When Hf4AlGaN2 [P2/m] is calculated with PBEsol, the density of states within about 0.4 eV of the Fermi energy is 0.330 states/eV per atom and the ΔE_mix vs. R-3m Hf2GaN and R-3m Hf2AlN is 4.156 meV per atom.
We ran HISS on a Bi_Sc center in ScCoBN [P4/nmm, #129] (1 in 8) and found that its density of states within about 0.4 eV of the Fermi energy is 0.101 states/eV per atom.
When LaCuP [Cmcm, #63] is calculated with vdW-DF-cx, the density of states within about 0.4 eV of the Fermi energy is 0.611 states/eV per atom.
When a W_Sc center in ScHfZr2N [P2/m, #10] (1 in 6) is calculated with r²SCAN+SOC, the density of states within about 0.4 eV of the Fermi energy is 0.769 states/eV per atom.
When a Bi_Sr center in SrCu2O3 [Cmmm, #65] (1 in 6) is calculated with HSE06, the density of states within about 0.4 eV of the Fermi energy is 0.258 states/eV per atom.
We ran vdW-DF3-opt2 on a Sb_Si center in Zr3Pd4Ge2Si2 [C2/m, #12] (1 in 6) and found that its density of states within about 0.4 eV of the Fermi energy is 0.401 states/eV per atom.
When NbRu3Si2 [P4/mmm, #123] is calculated with HSE06 (remark: doubtful), the density of states within about 0.4 eV of the Fermi energy is 0.378 states/eV per atom.
When a neutral Si_Ge center (site 3 of 7) in ordered Ge1.75Si0.25C [P3m1, #156] (36-atom cell) is calculated with PBEsol, the density of states within about 0.4 eV of the Fermi energy is 0.237 states/eV per atom.
We ran vdW-DF-cx on CaPd2In7 [I4/mmm, #139] and found that its density of states within about 0.4 eV of the Fermi energy is 0.375 states/eV per atom.
We ran r²SCAN+SOC on a Sb_Ir center in Ba2IrBiN [P4/mmm, #123] (1 in 6) and found that its density of states within about 0.4 eV of the Fermi energy is 0.407 states/eV per atom.
We ran HSE06 on NiGa5 [I4/mcm, #140] (remark: doubtful) and found that its density of states within about 0.4 eV of the Fermi energy is 0.206 states/eV per atom.
When Ti4Co3Pd [R-3m, #166] is calculated with r2SCAN, the density of states within about 0.4 eV of the Fermi energy is 0.839 states/eV per atom, the spin polarization near EF is 11.64 % and the maximum local spin moment is 1.519 Bohr magnetons.
We ran PBEsol on a neutral Ta-on-Cu antisite in TaPt9Cu2 [P4/mmm] (24-atom cell) and found that its density of states within about 0.4 eV of the Fermi energy is 0.718 states/eV per atom.
When a Nb_U center (20-fold site) in UCo3 [R-3m, #166] (11.1% Nb) is calculated with PBEsol, the density of states within about 0.4 eV of the Fermi energy is 1.545 states/eV per atom.
When a Cu_Mg center (10-fold site) in Mg5YPt [Cmcm, #63] (1 in 30) is calculated with r2SCAN, the density of states within about 0.4 eV of the Fermi energy is 0.444 states/eV per atom.
When Ti2Al3 [Fmmm, #69] is calculated with PBEsol, the density of states within about 0.4 eV of the Fermi energy is 0.722 states/eV per atom.